Computed values

Task: estimate the HSE06 result for the (100) surface of LaRu2SiAs (I4mm) (8.4 Å film).
Answer: calculated band gap 0.0 eV

Q: What does HSE06 give for the Co₄PdNi(112̄0) surface (#187) (6.3 Å film)?
A: The calculated band gap is 0.0 eV.

Q: What does r²SCAN+SOC give for WCuAl (P3112)?
A: The density of states within about 0.2 eV of the Fermi level is 0.549 states/eV per atom.

Task: estimate the r²SCAN+rVV10 result for the point defect Ge_Al in L12 titanium trialuminide (1 in 24).
Answer: density of states within about 0.4 eV of the Fermi level 0.527 states/eV per atom

Task: estimate the MS1 result for the Hf₄IrAu(110) surface (#123) (6.8 Å film).
Answer: density of states within about 0.2 eV of the Fermi level 0.966 states/eV per atom

Q: What does r2SCAN give for the point defect Al_In in CuInTe₂ (copper indium telluride) (#122) (1 in 8)?
A: The lattice constant a is 6.213 Å, the lattice constant c is 12.41 Å, the mean distance from the doped site to its 4 nearest neighbours is 2.668 Å and the change in volume per atom is -1.227 %.

Q: What does PBEsol give for the point defect V_Co[0] (14-fold site) in FeCo₄Ga₃ (#123) (32-atom cell)?
A: The density of states within about 0.4 eV of the Fermi level is 0.575 states/eV per atom, the spin polarisation near the Fermi level is -11.35 % and the largest spin moment on one atom is 2.815 μB.

Q: What does PET-OMat-S (machine-learned potential) give for Co4Pt (I4/m)?
A: The volume is 12 Å³ per atom.